Calculated properties

1. SrZn2Ge2 (#139): PBEsol+D3(BJ) electronic DOS in a window of about ±0.2 eV centered on the Fermi energy 0.234 states/eV per atom
2. Ta2Nb2AsBi3 (#5): PBE electronic DOS in a window of about ±0.2 eV centered on the Fermi energy 0.268 states/eV per atom
3. CsCl-type SnSb (Pm-3m): PBEsol electronic DOS in a window of about ±0.2 eV centered on the Fermi energy 0.586 states/eV per atom, relative total energy (P6/mmm phase taken as zero) 38.54 meV/atom
4. D022 TaAl3 (I4/mmm), -1% uniaxial strain along [110]: r2SCAN electronic DOS in a window of about ±0.2 eV centered on the Fermi energy 0.133 states/eV per atom, E_strain 1.610 meV/atom, applied uniaxial stress (σ > 0 for tension) -3.350 GPa
5. PdPt3SiGe3 (#6), -0.8% isotropic strain within the (010) plane: r2SCAN electronic DOS in a window of about ±0.2 eV centered on the Fermi energy 0.224 states/eV per atom
6. WC-type MoN: r²SCAN+rVV10 electronic DOS in a window of about ±0.2 eV centered on the Fermi energy 0.523 states/eV per atom, ⟨vF⟩ 6.564 10⁵ m/s
7. rock-salt TaC: revPBE electronic DOS in a window of about ±0.2 eV centered on the Fermi energy 0.320 states/eV per atom, ⟨vF⟩ 9.537 10⁵ m/s
8. Cu (Fm-3m): WC+SOC electronic DOS in a window of about ±0.2 eV centered on the Fermi energy 0.301 states/eV per atom, ⟨vF⟩ 10.82 10⁵ m/s
9. ZrNbB4 (#191): r2SCAN electronic DOS in a window of about ±0.2 eV centered on the Fermi energy 0.228 states/eV per atom, GH 230.8 GPa, Hill-averaged Young's modulus 538.0 GPa, stiffness matrix element C11 592.8 GPa, stiffness matrix element C12 91.75 GPa, stiffness matrix element C13 149.0 GPa
10. W3Mo2 (C2/m), +1% biaxial strain in the (010) plane: PBEsol electronic DOS in a window of about ±0.2 eV centered on the Fermi energy 0.530 states/eV per atom
11. Sr2HfRuO6 (#87): PBE electronic DOS in a window of about ±0.2 eV centered on the Fermi energy 0.263 states/eV per atom, spin polarisation near the Fermi level -98.46 %, maximum local spin moment 1.451 Bohr magnetons
12. VN (P-62m): LDA electronic DOS in a window of about ±0.2 eV centered on the Fermi energy 0.282 states/eV per atom